DFT (LDA) gives LiTaO3 in Pm-3m, no. 221 a G_VRH of 111.0 GPa, a VRH Young's modulus of 285.2 GPa, a C11 of 509.1 GPa, a C12 of 75.87 GPa and a C44 of 68.52 GPa. In experiments on LiTaO3 (R3c), the Young's modulus is 200 GPa (approximate value). In experiments on LiTaO3 (trigonal, R3c), the shear modulus is 92.02 GPa (298 K, Hill average of single-crystal elastic constants).

hybrid DFT (HSE06) predicts that Sc4N2Te3 in Pnma, no. 62 (-3% uniaxial strain parallel to [100]) has a calculated smallest valence-to-conduction band gap at the same k-point of 1.819 eV, a strain-induced change in total energy of 5.926 meV per atom and a uniaxial stress σ (positive in tension) of -2.796 GPa.

hybrid DFT (HSE06) predicts that Pd5PbP in P4/mmm, no. 123 has a mean density of states in a window of roughly ±0.2 eV centred on E_F of 0.269 states/eV per atom.

hybrid DFT (HSE06) gives Ag2BrI in P4/mmm, no. 123 (in the Na2BrI lattice) a calculated smallest valence-to-conduction band gap at the same k-point of 3.094 eV.

BEEF-vdW predicts that Y4SnN5 in I4/m, no. 87 has a calculated VBM–CBM gap of 0.00 eV.

DFT (r2SCAN) predicts that Hf4ZrN4 in I4/m, no. 87 (biaxially strained by -1.5% in the (001) plane) has an average volume per atom of 12.8 Å³ per atom.

DFT-PBEsol predicts that Mg3Zn3S5Se in P1, no. 1 (+1.2% uniaxial strain parallel to [100]) has a conduction-band effective mass of 0.20 m_0.

MACE-MPA-0 (machine-learned potential) predicts that Ta4Pd3Au in Pm, no. 6 has a heat of formation of -0.13 eV per atom.